formula; case; theory; remark; isotropic component of the ¹⁷O hyperfine tensor [MHz]; ¹⁷O hyperfine coupling A_xx (smallest-magnitude principal value) [MHz]; oxygen-17 principal hyperfine parameter A of intermediate magnitude [MHz]; principal ¹⁷O HFCC (largest in magnitude) [MHz]
low-density amorphous InGaZnO₄ (5.24 g/cm³); "O atom (neighbours Zn at 1.91 Å (which has 3 O), In at 2.06 Å (4 O), In at 2.29 Å (6 O); 1.98 Å from the defect) with the most spin in its sphere at an O vacancy with one H 3.8 Å away (charge 0; as H on metal; the missing O was bonded to 1 In and 2 Zn; the metals nearest to the vacant site are Zn at 1.8 Å, In at 1.9 Å, Zn at 2.1 Å, Zn at 2.5 Å and Zn at 3.2 Å)"; r²SCAN; "not checked against measurements; a learned potential made the glass; this form is never the stable one in HSE06"; -70.0; -46.0; -46.0; -118